Compound & Space group & Method & Result \\
\hline
La3Cu4P4 & Immm & r2SCAN & colour CIELAB (L*) 73; colour CIELAB (a*) -1; colour CIELAB (b*) 3; colour CIELAB (C*) 4 \\
Hf4Ni2Ga5 & P2/m & r2SCAN & states at the Fermi level per eV per atom of its element (Hf 5d) 0.63; states at the Fermi level per eV per atom of its element (Ni 3d) 0.39; states at the Fermi level per eV per atom of its element (Ga 4s) 0.027; states at the Fermi level per eV per atom of its element (Ga 4p) 0.21 \\
Ca2Pd3AuAs4 & P-4m2 & r2SCAN & states at Fermi level with spin-orbit coupling 0.28 per eV per atom \\
Fe2CoRh8 & C2/m & r2SCAN & resistivity times mean free path along worst axis 18.5 ×10⁻¹⁶ Ω m² \\
Mn2FeSi & Pmmm & r2SCAN & states at the Fermi level 0.47 per eV per atom \\
MnAu2 & I4/mmm & r2SCAN & permittivity at 633 nm (ε1) -1.6; permittivity at 633 nm (ε2) 8.5 \\
Pu3NH5 & C2/c & r2SCAN & electron density of states mass 5.5 m_e; effective density of conduction states at 300 K 3.3e+20 per cm³; distance to the next conduction band of its spin 0.00 eV; hole mass 11 m_e; hole density of states mass 7.0 m_e; effective density of valence states at 300 K 4.7e+20 per cm³ \\
PdRhF6 & P21/c & r2SCAN & largest spin moment within a sphere 0.72 μB; mean spin splitting in the top 1 eV of filled states 0.024 eV; mean spin splitting in the bottom 1 eV of empty states 0.014 eV; best other order less best altermagnet 2.3 meV per magnetic atom \\